In2ScGaO6 (space group R3), Cd at the Ga position (Cd_{Ga}), 1 in 4 | GGA-PBEsol | lattice constant a 5.365 Å | lattice constant c 14.27 Å | mean distance from the doped site to its 6 nearest neighbours 2.216 Å | change in volume per atom 2.410 %
B2NP (space group R3m), neutral vacant B site (Va_{B}) (next to 3 N and 1 P), 28-atom cell, from the pure elements | PET-MAD-S 1.6 (machine-learned potential) | formation energy 1.20 eV
ReSTe (space group I-4m2), neutral vacant Te site (Va_{Te}), 24-atom cell | GGA-PBE (remark: doubtful) | net spin moment of the cell 0.111 μB | largest spin moment on one atom 0.064 μB
CuPt-type Ga2AsSb | PBE+D3 (remark: doubtful) | density of states within about 0.2 eV of the Fermi level 0.030 states/eV per atom
InAlO3 (space group R32) | PBE+D3 | electron effective mass 0.27 electron masses
GaAlO3 (space group R3c), neutral Al-on-Ga antisite, 40-atom cell, from the pure elements | PBE+D3(BJ) (remark: doubtful: it includes the strain energy of another functional's geometry) | formation energy -2.92 eV
TeSe(1 1 0) slab (space group P4/mmm), 14.3 Å film | PW91 | work function 4.67 eV
L10 PdAu | PET-MAD-S 1.6 (machine-learned potential) | volume 16.3 Å³ per atom
CuPt-ordered InAlP2 (space group R3m), Pb at the In position (Pb_{In}), 1 in 7 | GGA-PBEsol (remark: doubtful: it includes the strain energy of another functional's geometry) | substitution energy 1.68 eV
InGaO3 (space group R-3), neutral H interstitial, 40-atom cell | GGA-PBE | largest shift of a host atom 0.420 Å
Zr2TiN3(1 1 0) slab (space group I4/mmm), 6.8 Å film | PET-OMat-S (machine-learned potential) | surface energy 1.10 J/m²
In3Al3P2Sb4 (space group Cm) | PET-OMat-S (machine-learned potential) | formation energy -0.14 eV per atom
MgAg2 (space group Immm), Cu at the Mg position (Cu_{Mg}), 1 in 9 | LDA | lattice constant a 2.928 Å | lattice constant b 3.881 Å | lattice constant c 8.601 Å | mean distance from the doped site to its 12 nearest neighbours 2.806 Å | change in volume per atom -1.681 %
Cd2Zn2SeTe3 (space group R3m), S at the Se position (S_{Se}), 1 in 4 | GGA-PBE | substitution energy 0.03 eV
InScO3 (space group P3m1) | MACE-MPA-0+D3(BJ) (machine-learned potential) | volume 11.9 Å³ per atom
rock-salt BaS(1 1 0) slab (space group Fm-3m), 17.8 Å film | LDA | surface energy 0.80 J/m²
MgGeN2(11-20) slab (space group P3m1), 9.6 Å film | GGA-PBEsol | ionization energy 4.84 eV
wurtzite ZnS(10-10) slab, 13.3 Å film | PET-OMat-S (machine-learned potential) | surface energy 0.38 J/m²
NbWSi4(1 0 0) slab (space group C2/m), 16.0 Å film | GGA-PBEsol | mean distance to the nearest neighbour 2.583 Å | distance between the film's outermost nuclei 14.37 Å | shortest distance between two atoms 2.527 Å
tetragonal GeO2(1 0 1) slab, 9.6 Å film | rigid-ion Morse (force field) | surface energy 2.14 J/m²
CdZn3O4(11-20) slab (space group P3m1), 6.6 Å film | PBE+D3(BJ) (remark: doubtful: it includes the strain energy of another functional's geometry) | surface energy 1.02 J/m²
HfZrSe2Te2 (space group P2/m), ultrathin sheet, 1 layer | LDA (VWN) | calculated band gap 0.00 eV
TaHfC2 (space group P-6m2) | GGA-PBE | lattice constant a 3.776 Å | lattice constant c 4.510 Å
Ga2S3(1 1 0) slab (space group Imm2), 13.7 Å film | GGA-PBE (remark: doubtful: it includes the strain energy of another functional's geometry) | surface energy 0.35 J/m²